DFT results

| compound | case | method | remark | height of the 0/-1 charge-state transition level above the valence band maximum of monoclinic HfO₂ [eV] | (0/-1) charge transition level below the CBM of monoclinic HfO₂ [eV] | 0/-1 CTL referenced to the VBM of amorphous SiO₂ [eV] | trap level (0/-1) below EC of a-SiO₂ [eV] |
|---|---|---|---|---|---|---|---|
| interstitial H near the interface of monoclinic HfO2(001) on amorphous SiO2 | 5.6 Å into the monoclinic HfO2 from interface 2, bonded to 1 O at charge +1, bonded to 3 Hf at charge -1 | HSE06 | one site in one model; a metastable level; the H stays a proton, with its electrons on the stack's own atoms; its depth differs with its charge; this method missed its lab check | 2.54 | 3.14 | 3.13 | 4.34 |